First-principles data

tungsten iridium oxide (WIr3O8) (space group C2/m), -0.75% biaxial strain in the (100) plane / DFT (PBEsol) / V/N: 10.8 Å³ per atom
GaInSeTe (space group Amm2) / PW91 / DOS within ~0.4 eV of EF: 0.066 states/eV per atom
Re2SSe3 (space group P-3m1) / DFT (PBE) / DOS within ~0.4 eV of EF: 0.682 states/eV per atom
chromium carbide (Cr6C5) (space group C2/m) / WC / V/N: 9.0 Å³ per atom
Zr2Fe4SnC (space group P4/mmm) / PET-OMat-S (machine-learned potential) / lowest optical phonon frequency at Γ (imaginary shown as negative): -308.5 cm-1
Mn5NiSnGe (space group Amm2), -0.5% uniaxial strain along [001] / DFT (PBE) / cell parameter a: 4.213 Å / cell parameter along the b axis: 5.340 Å / unit-cell edge length c: 9.169 Å / ρ: 8.447 g/cm^3 / mean NN distance: 2.507 Å / shortest bond length from Ni to its first coordination sphere: 2.514 Å
indium aluminum nitride (InAlN2) (space group P3m1) / DFT (PBEsol) / theoretical smallest direct gap: 0.932 eV [experimental value: Al0.5In0.5N (alloy, wurtzite, P63mc): optical gap = 2.56 eV (film, sputtered on sapphire, degenerate n-type 10^20-10^21 cm-3, Burstein-Moss shifted)]
AuCuSn2 (space group P-3m1) / MS2 (remark: doubtful: it includes the strain energy of another functional's geometry) / ΔEf: -0.16 eV per atom
Ag3BiO3 (space group R3c) / DFT (PBEsol) (remark: doubtful) / hole effective mass mh* harmonically averaged over directions: 0.991 mₑ
InGa (space group Aem2), +2.4% uniaxial strain along [001] / PBEsol+D3(BJ) / theoretical bandgap: 0.00 eV
Si3CSn2 (space group P3m1), +3% biaxial strain in the (0001) plane / DFT (r2SCAN) (remark: doubtful: the average over energy may be far from the value at the Fermi level itself, and can even change the other way) / DOS within ~0.2 eV of EF: 0.076 states/eV per atom
YZnIn intermetallic (space group Imma) / DFT (PBE) / ρ: 6.606 g/cm^3 / mean NN distance: 2.998 Å / cell parameter a: 5.603 Å / cell parameter along the b axis: 5.975 Å / unit-cell edge length c: 8.082 Å / average nearest-neighbor distance at the 12-coordinate In site: 3.132 Å